Simulation summary

NbGa$_2$SbO$_8$ [Cm] by DFT (r2SCAN) => calculated largest energy gap near the Fermi level 3.155 eV, calculated HOMO-LUMO gap 3.155 eV
ZrSiTe [P4/nmm], (100) surface, 3.7 Å film by PET-OMAD-S (machine-learned potential) => E$_{surf}$ 1.1 J/m^2
ordered Sc$_{0.5}$In$_{0.5}$N [R$\bar{3}$m], neutral Va$_{N}$ defect, under +2% of biaxial strain in the (0001) plane ({111} on the underlying cubic axes), 28-atom cell, from the pure elements by DFT-PBE => formation energy 2.5 eV
Ga$_6$Te$_2$SeS$_3$, 2D form by DFT-PBE (remark: doubtful) => conduction band minimum below the vacuum level 4.5 eV
(10$\bar{1}$1) B$_6$As surface [R$\bar{3}$m], 9.7 Å film by DFT-PBEsol => calculated band gap 0.2 eV; vs experiment: bulk B6As (R-3m): band gap 3.2 eV
Pt$_3$Co$_2$Fe [C2/m] by PET-OMat-S (machine-learned potential) (remark: without LO-TO splitting) => ω$_{max}$(Γ) 228 cm⁻¹
(110) Ge-I surface, 8.1 Å film, hydrogen-capped by DFT-PBE => calculated minimum direct energy gap 1.148 eV
Ge$_2$Si [Cm], neutral Va$_{Ge}$ defect (next to 4 Ge), 30-atom cell, Ge-rich by DFT (r2SCAN) (remark: doubtful: it includes the strain energy of another functional's geometry) => formation energy 3.4 eV
ZrSSe [P3m1] by DFT (LDA) => calculated HOMO-LUMO gap 0.161 eV, calculated largest energy gap near the Fermi level 0.236 eV; vs experiment: ZrSSe (P-3m1): band gap 1.46 eV (single crystal, n-type, approximate)
ordered KNaSi$_{0.25}$Ge$_{0.75}$As$_2$ [C2] by PET-OMAD-S (machine-learned potential) => modulus of rigidity (Hill average) 7.52 GPa, VRH-averaged elastic modulus E 20.34 GPa, highest phonon frequency at q = 0 for the cell used in the calculation 379.4 cm⁻¹, mixing enthalpy with respect to Ima2 KNaGeAs$_2$ and Ima2 KNaSiAs$_2$ 0.368 meV/atom, Poisson's ratio from the Hill-averaged bulk and shear moduli 0.352, longitudinal wave speed c$_L$ in a polycrystal 3.165 km s⁻¹
NiCo$_2$Ti$_3$GeSi$_2$ [Pm] by DFT-PBEsol => ρ$_{calc}$ 6.451 g/cm3, mean distance to the closest neighbouring atom 2.396 Å, cell length a 6.027 Å, unit cell dimension b 3.658 Å, c 6.031 Å, angle between the a and c axes of the conventional cell 119.6 deg
ordered W$_{0.5}$Mo$_{0.5}$S$_{0.5}$Te$_{1.5}$ [P3m1], Cl$_{S}$ defect, under +2.4% of biaxial strain in the (0001) plane (on the ordered crystal's own axes), 1 in 4 by PW91 (remark: doubtful) => M$_{tot}$ per cell 0.250 Bohr magnetons, largest on-site spin moment 0.114 Bohr magnetons
(100) SnSi$_2$ surface [I$\bar{4}$m2], 6.1 Å film, hydrogen-capped by DFT-PBEsol => conduction band minimum below the vacuum level 3.7 eV
(010) GeSiN$_2$O surface [Cc], 5.7 Å film by DFT-PBEsol (remark: doubtful: it includes the strain energy of another functional's geometry) => E$_{surf}$ 1.9 J/m^2
MgZnO2 [C2/m], (010) surface, 4.5 Å film by RPBE (remark: doubtful: it includes the strain energy of another functional's geometry) => E$_{surf}$ 2.0 J/m^2
(110) CsCl-type PdMg surface [Pm$\bar{3}$m], 9.0 Å film by DFT-PBEsol => DOS within ~0.2 eV of E$_F$ 0.400 states/eV per atom